Calculated properties

When N diffusion along the coincidence interface of Ru(0001) with N-terminated TiN(111) (matched at 16:13 surface cells, rotated by 13.9°, TiN strained by 0.3% and 0.3%) is calculated with r2SCAN meta-GGA (remark: this method missed its lab check; an idealized interface), the ΔE_sub of N relative to the most stable N state there is 0.14 eV.